Compound; Space group; Case; Theory; Remark; Formation energy [eV per atom]
Ag2Cu3; #129; -; r2SCAN; -; 0.0
AuHS; #39; 2D sheet, 1L; optB88-vdW; doubtful: it includes the strain energy of another functional's geometry; -0.1
Cd2SeTe; P4/nmm; -; PET-MAD-S 1.6 (machine-learned potential); -; -0.5
Nb2WSi6; #21; -; HSE06; -; -0.5
Mo4S2TeSe5; #6; -; r2SCAN+rVV10+SOC; -; -0.8
K2NaPb2Cl8; #2; -; PBEsol; doubtful: it relaxed to a cell whose proportions differ from the given one's by over 8%; -1.4
La5TaNbO12; #5; -; r2SCAN; -; -3.6
MoPt4; #139; -; revTPSS; doubtful: it includes the strain energy of another functional's geometry; -0.2
Cu2Ga4P2SeS3; C2; -; r2SCAN; -; -0.6
Hf3TiZr4O4; #156; -; MACE-MPA-0 (machine-learned potential); -; -1.8
La2SeSTe4; #38; -; LDA; doubtful: it includes the strain energy of another functional's geometry; -1.3
CuZn2P2O8; #2; -; HSE06; -; -1.9